formula & space group & theory & remark & energy of formation [eV/atom] \\
\hline
rhombohedral Mg$_4$RhNi$_2$Ag & R$\bar{3}$m & SCAN+rVV10 & doubtful: it includes the strain energy of another functional's geometry & -0.3 \\